ScTiGa (P4/nmm) by r²SCAN → real permittivity ε′ at 633 nm -3.8, optical dielectric constant (imaginary part, 633 nm) 14
monoclinic TlAgZrTeSeS (P2_1/m) by r2SCAN+rVV10 → real permittivity ε′ at 633 nm 17, optical dielectric constant (imaginary part, 633 nm) 5.9
cubic DyCu4In (F-43m) by r²SCAN → real permittivity ε′ at 633 nm -20, optical dielectric constant (imaginary part, 633 nm) 39
monoclinic La2Pd2Al (C2/c) by r²SCAN → real permittivity ε′ at 633 nm -8.5, optical dielectric constant (imaginary part, 633 nm) 17
Mg3Au12In (P4/mmm) by r²SCAN → real permittivity ε′ at 633 nm -11, optical dielectric constant (imaginary part, 633 nm) 8.3
tetragonal LaIr2GeAs (P4/nmm) by r²SCAN → real permittivity ε′ at 633 nm 3.9, optical dielectric constant (imaginary part, 633 nm) 15
trigonal Hf3Mo2Pt (P-3m1) by r²SCAN → real permittivity ε′ at 633 nm -4.7, optical dielectric constant (imaginary part, 633 nm) 28
trigonal LaRhTe (P3m1) by r²SCAN → real permittivity ε′ at 633 nm 3.0, optical dielectric constant (imaginary part, 633 nm) 15
trigonal ordered Sr0.5Ca0.5NiP (P-3m1) by r²SCAN → real permittivity ε′ at 633 nm -0.92, optical dielectric constant (imaginary part, 633 nm) 5.4
monoclinic Ca4RhAg (C2/c) by r²SCAN → real permittivity ε′ at 633 nm -7.3, optical dielectric constant (imaginary part, 633 nm) 9.4
tetragonal Rh2GaSi (P4/mmm) by r²SCAN → real permittivity ε′ at 633 nm -1.8, optical dielectric constant (imaginary part, 633 nm) 17
orthorhombic HfRhAl (Pnma) by r²SCAN → real permittivity ε′ at 633 nm 0.77, optical dielectric constant (imaginary part, 633 nm) 21
orthorhombic YMg4Rh (Pmma) by r²SCAN → real permittivity ε′ at 633 nm -8.6, optical dielectric constant (imaginary part, 633 nm) 14
orthorhombic LaIn2S4 (Cmcm) by r²SCAN → real permittivity ε′ at 633 nm 4.4, optical dielectric constant (imaginary part, 633 nm) 2.5
tetragonal MnCuZn4 (P4/mmm) by r²SCAN → real permittivity ε′ at 633 nm -7.4, optical dielectric constant (imaginary part, 633 nm) 18
rhombohedral Sc4Ir2Au (R-3m) by r²SCAN → real permittivity ε′ at 633 nm 1.8, optical dielectric constant (imaginary part, 633 nm) 18